{"formula": "Ca3CePt4", "sg": "I4/mmm", "case": "(100) surface", "xc": "r2SCAN meta-GGA", "remark": "on (100), S next to Ca and Ce, H to Pt", "DFT-r2SCAN energy of side-by-side H2S dissociation products [eV]": -2.07}
{"formula": "Ca2Pd2Ga", "sg": "C2/c", "case": "(11-1) surface", "xc": "r2SCAN meta-GGA", "remark": "on (11−1), S next to Ca, H to Ca and Pd", "DFT-r2SCAN energy of side-by-side H2S dissociation products [eV]": -2.38}
{"formula": "Ni2TiSi", "sg": "Pnma", "case": "(101) surface", "xc": "r2SCAN meta-GGA", "remark": "on (101), next to Ni and Ti", "DFT-r2SCAN energy of side-by-side H2S dissociation products [eV]": -2.35}
{"formula": "lanthanum palladium gallium germanide La2Pd4GaGe3", "sg": "P4mm", "case": "(001) slab", "xc": "r2SCAN meta-GGA", "remark": "on the La side of (001), next to La", "DFT-r2SCAN energy of side-by-side H2S dissociation products [eV]": -2.16}